First-principles data

4H-carborundum, magnesium–hydrogen complex (Mg_Si–H_i), 4H polytype, charge +1, spin 1, on the quasi-cubic site of Si, about Cs symmetry, nucleus: Si with 4 C at 1.86 to 1.88 Å, 1.86 Å from the atom with the most spin, mean of 2 alike by DFT-HSE06 (remark: the isotropic part lacks core polarization) -> smallest-magnitude principal value of the ²⁹Si hyperfine tensor 11.1 MHz, intermediate-magnitude principal value of the ²⁹Si hyperfine tensor 12.6 MHz, ²⁹Si principal hyperfine coupling constant of largest magnitude 13.1 MHz
diamond cubic elemental silicon, cobalt interstitial (Co_i), charge +1, spin 1, about Td symmetry, nucleus: Si with 4 Si at 2.35 to 2.39 Å and 1 Co at 2.43 Å, 2.43 Å from the atom with the most spin, mean of 4 alike by DFT-HSE06 (remark: the isotropic part lacks core polarization) -> smallest-magnitude principal value of the ²⁹Si hyperfine tensor -4.14 MHz, intermediate-magnitude principal value of the ²⁹Si hyperfine tensor -7.33 MHz, ²⁹Si principal hyperfine coupling constant of largest magnitude -7.33 MHz
beta-trisilicon tetranitride, phosphorus–hydrogen complex (P_Si–H_i), charge -1, spin 1/2, about C1 symmetry, nucleus: Si with 4 N at 1.74 to 1.75 Å, 3.0 Å from the atom with the most spin by DFT-HSE06 (remark: this charge is never the stable one; the isotropic part lacks core polarization) -> smallest-magnitude principal value of the ²⁹Si hyperfine tensor -31.4 MHz, intermediate-magnitude principal value of the ²⁹Si hyperfine tensor -31.8 MHz, ²⁹Si principal hyperfine coupling constant of largest magnitude -36.6 MHz
α-quartz SiO2 (P3221), interstitial O next to interstitial O, charge +1, spin 1/2, about C2 symmetry, nucleus: Si with 4 O at 1.60 to 1.62 Å, 3.59 Å from the atom with the most spin, mean of 2 alike by DFT-HSE06 (remark: the isotropic part lacks core polarization) -> smallest-magnitude principal value of the ²⁹Si hyperfine tensor -0.32 MHz, intermediate-magnitude principal value of the ²⁹Si hyperfine tensor 0.56 MHz, ²⁹Si principal hyperfine coupling constant of largest magnitude 0.61 MHz